Simulation summary

Task: estimate the DFT-HSE06 result for W_C in 3C-silicon carbide (space group F-43m) (relaxed off-site W, interstitial–vacancy-like configuration, defect charge +4).
Answer: W–C distance for the 3 nearest C atoms among the neighbors of W and of its initial site 2.04 Å, W–C stretching force constant for the 3 nearest C atoms among the neighbors of W and of its initial site 14.4 eV/Å², W–Si distance for the 3 nearest Si atoms among the neighbors of W and of its initial site 2.32 Å, W–Si stretching force constant for the 3 nearest Si atoms among the neighbors of W and of its initial site 18.1 eV/Å², tungsten–silicon separation for the 4th closest Si in the combined coordination environment of W and its unrelaxed site 3.41 Å and radial force constant for the 4th shortest W–Si contact (counting Si atoms neighbouring W or its unrelaxed site) -2.1 eV/Å²